First-principles data

formula & space group & system & method & remark & result \\
\hline
tetragonal SrTiO3 & I4/mcm & Os on Ti's site, charge +3, spin 1/2, about C1 symmetry, nucleus: O with 1 Os at 1.89 Å, 1 Ti at 2.12 Å and 2 Sr at 2.76 to 2.82 Å, 1.89 Å from the atom with the most spin, mean of 2 alike & r²SCAN on HSE06 geometries & some of the distortion may be the host's own & electric quadrupole interaction constant eQV_zz/h of O-17 -3.23 MHz; N↑ − N↓ in the atom's Voronoi cell 0.099 electrons \\
interstitial O near the a-ZrO$_{2}$/a-Al$_{2}$O$_{3}$ interface & - & 2.7 Å into the amorphous ZrO2 from interface 1, bonded to 1 Al + 1 O at charge +2, bonded to 3 Al at charge -2 & HSE06 hybrid DFT & one site in one model; the glass itself may hold the carrier; includes a wider rearrangement of the stack; the defect moves or rebonds away from this site; its depth differs with its charge; this method missed its lab check & E$_{t}$ − E$_{v}$ (+2/+1), a-ZrO$_{2}$ 0.41 eV; depth of the (+2/+1) defect level below the conduction band edge of amorphous ZrO$_{2}$ 4.66 eV; E$_{t}$ − E$_{v}$ (+2/+1), a-Al$_{2}$O$_{3}$ 0.45 eV; depth of the (+2/+1) defect level below the conduction band edge of amorphous Al$_{2}$O$_{3}$ 4.98 eV \\
amorphous ternary oxide containing indium and zinc in a mole ratio of 1 to 1 & - & H atom (neighbours Zn at 1.68 Å (which has 3 O), In at 2.04 Å (5 O); nearest O at 2.72 and 2.87 Å) at an O vacancy holding one H (charge 0; as H on metal; the missing O was bonded to 2 In and 1 Zn; nearest metals Zn at 1.9 Å, In at 2.1 Å, In at 2.9 Å, In at 3.2 Å and In at 3.4 Å) & HSE06 on r²SCAN geometries & not checked against measurements; a learned potential made the glass; it may ionize in a larger cell; this form is never the stable one in HSE06 & isotropic hyperfine coupling a$_{iso}$(¹H) 47 MHz; ¹H hyperfine coupling tensor principal component (smallest in magnitude) 43.6 MHz; intermediate-magnitude principal value of the ¹H hyperfine tensor 43.8 MHz; largest-magnitude principal value of the ¹H hyperfine tensor 53.5 MHz \\
Ti substituting for Si at the coincidence interface of tetragonal WSi2(110) with Ti-terminated TiN(111) & - & one solute atom per 0.71 nm², matched at 4:9 surface cells, rotated by 0.2°, TiN strained by 1.2% and 0.4% & DFT (PBEsol) & the same calculation in r2SCAN missed its lab check; an idealized interface, with no sites tried inside the TiN; the conductor would break within itself first & Rice-Wang change in cleavage work per impurity atom (negative when embrittling), impurity left on the TiN side of the cleaved interface 2.18 eV \\
Cl adatom on Al/Co-terminated CoAl(110) pre-dosed with CH$_{3}$ at 6.6 nm⁻² & - & 0.91 nm² cell & rev-vdW-DF2 & - & net Bader charge of the adsorbate -0.69 e; work function shift upon adsorption 0.24 eV; wavenumber of the stiffest harmonic adsorbate mode 223 1/cm \\
H-covered Si(110) with one adatom bound to each topmost Si & - & etch step (*Si)(*SiH)2SiH + H2O2(g) → (*Si)(*SiH)2Si(OH) + H2O(g) (H2O2 replacing H), 1.25 nm² cell & HSE06-D3(BJ)//r²SCAN+rVV10 & its k-points omit Γ, so the gap may be too wide & calculated thin-slab bandgap (before the etch step, surface states included) 2.51 eV; slab HOMO energy vs. vacuum before the reaction step -5.54 eV; E$_{LUMO}$ − E$_{vac}$ of the slab before reaction -3.03 eV; calculated thin-slab band gap including surface states after the reaction step and removal of any gaseous product 2.51 eV; highest occupied energy level of the slab relative to vacuum after the reaction step and removal of any gaseous product -5.63 eV; vacuum-referenced energy of the slab's lowest unoccupied state after reaction and desorption of any volatile product -3.13 eV \\
gas-phase dissociation YEt2(NH2) → YEt2 + NH2 & - & - & PBE0-D3(BJ)//ωB97X-D3(BJ) & not checked against measurements & energy required to break the bond at T = 0 K 4.12 eV \\
hydroxylated α-Al$_{2}$O$_{3}$(0001) surface with 15.3 bridging OH groups per nm² & - & band of the bend of OH bonded to two Al (mixed with the Si-O stretch of O bonded to two Al and Si; the 2nd highest in wavenumber of 3 such; one mode per cell) at the reacting site before the step O-SiMe3* + AlMe3 → O-AlMe2* + SiMe4 (earlier: SiMe3(NMe2) binds at O-H and loses NMe2 as HNMe2), 1.4 nm² cell & r²SCAN+rVV10 & not checked against measurements & infrared band strength per cell for out-of-plane polarisation 38 km/mol \\
α-cristobalite SiO$_{2}$(101) with a surface NH$_{2}$ density of 4.9 nm⁻² & - & etch step (*O)3Si(NH2) + HF(g) → (*O)2SiF(NH2) + *OH (HF breaking the Si-O back bond, with a neighbouring group of the surface as the proton's relay), 1.63 nm² cell & transition-state theory on HSE06-D3(BJ)//r²SCAN+rVV10 & r2SCAN+rVV10 missed its lab check on barriers; the surface is metastable, as it has a lower form & log₁₀ of the barrier-crossing rate (s⁻¹ per free site) from the gas phase at 250 °C and 1 Torr -6.1; log₁₀ of the barrier-crossing rate (s⁻¹ per free site) from the gas phase at 600 °C and 1 Torr -2.8; base-10 logarithm of the first-order rate constant in s⁻¹ for reaction of the adsorbed reactant at 25 °C -13.0; base-10 logarithm of the first-order rate constant in s⁻¹ for reaction of the adsorbed reactant at 250 °C -2.0; base-10 logarithm of the first-order rate constant in s⁻¹ for reaction of the adsorbed reactant at 600 °C 3.8 \\
Ir(EtCp)(cod) adsorbed on Ir(111) precovered with 5.6 CO per nm² & - & 1.61 nm² cell, cod: 1,5-cyclooctadiene & rev-vdW-DF2 & - & net Bader charge of the adsorbate 0.51 e; work function shift upon adsorption -1.45 eV; wavenumber of the stiffest harmonic adsorbate mode 3138 1/cm \\
zinc-blende AlP & - & Mg$_{i}$ center, charge +2, no free-carrier scattering & HSE06 (partly with r²SCAN force constants) + T-matrix and Boltzmann transport & the same calculation in r2SCAN missed its lab check on dopants that give free carriers; the defect's scattering is probably a little low & threshold defect concentration (10% decrease in lattice thermal conductivity κ$_{lat}$, 300 K) 1.1e+19 per cm³; threshold defect concentration (50% decrease in lattice thermal conductivity κ$_{lat}$, 300 K) 1.8e+20 per cm³ \\
Ti2AlC & P63/mmc & Ar trapped at a vacancy of Al & PBEsol on rescaled r²SCAN geometries & not checked against measurements & log₁₀(N$_{vac}$/N$_{host}$) for a trapped Ar fraction of 0.5 at T = 100 °C -51.1; log₁₀(N$_{vac}$/N$_{host}$) for a trapped Ar fraction of 0.5 at T = 400 °C -28.9; log₁₀(N$_{vac}$/N$_{host}$) for a trapped Ar fraction of 0.5 at T = 800 °C -18.7 \\
otherwise hydrogen-terminated 4H-SiC(000$\bar{1}$) surface with steps one bilayer high & - & reaction SiH2Cl* + H* → SiH2* + HCl(g) (elimination from an adsorbed fragment; the group's Cl leaves with the other site's H, and its Si atom bonds to that site) at an atom of a step's edge and a top atom bonded to it (Si-SiH2Cl and C-H), 2.62 nm² cell & r²SCAN+rVV10 & - & zero-point vibrational energy correction to the barrier height -0.10 eV; ΔZPE of reaction (to separated products) -0.15 eV \\
the reaction HCOOH* → CHOH* + O* on Ru(10-15) precovered with 2.2 tmm per nm² & - & 1.35 nm² cell, tmm: trimethylenemethane & r²SCAN+rVV10//rev-vdW-DF2 & not checked against measurements; the layer rearranges into a lower form than its reference; an adsorbed state may be short-lived; the layer has a lower arrangement that the search missed; the search may have missed a lower arrangement of the layer & reaction energy relative to isolated adsorbed species, without coadsorbate interactions -0.69 eV \\
wz-CdSe (P6_3mc) with 2.78% I substitution on the Se sublattice, 4.9×10²⁰ cm⁻³ & - & periodic array of neutral dopants, at the undoped r2SCAN+rVV10 lattice, no spin-orbit coupling & r2SCAN meta-GGA & not checked against measurements & host-core-aligned shift of the valence band maximum (VBM) with doping -0.027 eV; fraction of spectral weight preserved at the valence band edge 96 %; I contribution to the valence band maximum 0.6 %; ΔE$_{C}$ on doping (host-core aligned) -0.020 eV; unfolded spectral weight of the conduction band minimum 99 %; I contribution to the conduction band minimum 0.7 % \\
amorphous In-Ga-Zn oxide (In:Ga:Zn = 1:1:4) & - & nearest metal to an H on metal at interstitial H (charge -1) & LAK ΔSCF on r²SCAN geometries & not checked against measurements; a learned potential made the glass; without the cell's charged background, about 0.2 eV higher per unit of positive charge; some sites include a lasting rearrangement of the glass; most sites probably have a lower form & ΔE$_{B}$(Zn 2p) averaged over the 14 sites with a first coordination shell of 3 O and 1 H, measured from the mean Zn value in the film without defects 0.12 eV; ΔE$_{B}$(Zn 2p) averaged over the 3 sites with a first coordination shell of 4 O and 1 H, measured from the mean Zn value in the film without defects 0.02 eV \\
interstitial H near the a-HfO$_{2}$/a-SiO$_{2}$ interface & - & 0.8 Å into the amorphous HfO2 from interface 1, bonded to 1 O at charge +1, bonded to 2 Hf at charge -1 & HSE06 hybrid DFT & one site in one model; a metastable level; the H stays a proton, with its electrons on the stack's own atoms; this method missed its lab check; includes rebonding & unrelaxed trap level (-1 → 0, initial-state geometry) above the valence band top of amorphous HfO$_{2}$ 0.06 eV; ionic relaxation energy in charge state 0 after a vertical transition from charge state -1 2.38 eV; mass-weighted atomic displacement on charge capture or emission, ΔQ (0/-1) 21.6 amu^½ Å \\
EtCp adsorbed on Ni/Si-terminated NiSi(111) precovered with 1.3 (EtCp) per nm² & - & 1.54 nm² cell & rev-vdW-DF2 & this method missed its lab check on clean surfaces & formation energy with CH$_{4}$(g) and H$_{2}$(g) as reference states 5.35 eV \\
structurally distorted (100)-oriented cubic TaN with a bare surface & - & surface Ta atom (bonded to H and 5 N; 0.6 Å below the adsorbate-free surface's top heavy atom; one of 3 alike) beside intact adsorbed Si2H6, coverage 0.65 per nm² & RPBE ΔSCF on r²SCAN+rVV10 geometries & its lab check passed, but had no case like this; the thin slab distorts; the surface is metastable, as it has a lower form; the slab is probably too thin, so it may be 0.4 eV off; its calibration, in a metal, may not carry over; at best metastable, as a reacted form is lower & Ta 4f7/2 BE (vs. E$_{F}$, one-point calibration to experiment) 23.64 eV \\
a bilayer of GaSe-type GaInSe2 (Se-Ga-In-Se from the bottom) on GaSe-type GaInSe2 (Se-In-Ga-Se from the bottom) in AbbA AbbA stacking & - & sites lettered from the bottom, anions in capitals & rev-vdW-DF2 & not checked against measurements; sensitive to the choice of valence shells & energy difference ΔE from the AbbA BccB stacking order 81.04 meV per unit cell; vdW gap d$_{vdW}$ (atomic plane to atomic plane) 3.865 angstrom \\
non-crystalline Al$_{2}$O$_{3}$ layer over a non-crystalline InGaZn$_{4}$O$_{7}$ underlayer & - & Al atom (bonded to 3 O at 1.72 to 1.82 Å and 1 N at 1.90 Å; bonded to the added N; 0.6 Å into the amorphous InGaZn4O7 from the interface) at an O vacancy with added N (charge -1; 0.9 Å into the amorphous InGaZn4O7 from the interface) in a stack & HSE06 ΔSCF & atoms' shifts narrowly missed their lab check; one small model of the interface; the frozen core made Al's shifts 12% off in test molecules & Al 2p core-level shift relative to the same atom in the defect-free structure -1.02 eV \\
clean (111) face of Y$_{2}$O$_{3}$ in the bixbyite structure & - & etch step PF3(g) → F (on 3 Y) + PF2 (on 1 O and 1 Y) (PF3 breaking its P-F bond), 1.94 nm² cell & r²SCAN+rVV10 & not checked against measurements; no saddle was found; the path starts from an adduct; the saddle covers only a later part of the step & forward barrier from the starting geometry of the path 0.00 eV \\
reaction Zr(N(CH3)2)3Cp(g) + 13/2 Al(CH3)3(g) → ZrAl3(s) + 7/2 Al(CH3)2Cp(g) + 3 CH3NCH2(g) + 14 H2(g) & - & - & RPBE//rev-vdW-DF2 & this method missed its lab check, putting depositions too far uphill & ZPE-uncorrected reaction energy (electronic energies only) 10.28 eV; ΔG at 200 °C with each gas at 1 bar 1.83 eV; ΔG at 300 °C with each gas at 1 bar 0.55 eV; ΔG at 400 °C with each gas at 1 bar -0.76 eV \\
c-BAs & - & C$_{As}$–Si$_{B}$, in its lowest form at each charge & HSE06 hybrid DFT & not checked against measurements & ΔE$_{f}$ (q = 0) at a hydrostatic volume change ΔV/V$_{0}$ = -1.5% -68 meV; ΔE$_{f}$ (q = 0) at a hydrostatic volume change ΔV/V$_{0}$ = +1.5% 65 meV; formation energy shift for q = 0 under -2% in-plane biaxial strain on (001), energetically preferred orientation -146 meV; formation energy shift for q = 0 under +2% in-plane biaxial strain on (001), energetically preferred orientation 125 meV; ΔE$_{form}$ (-1% strain, uniaxial stress ∥ [110], q = 0, most stable orientation) -40 meV; ΔE$_{form}$ (+1% strain, uniaxial stress ∥ [110], q = 0, most stable orientation) 26 meV \\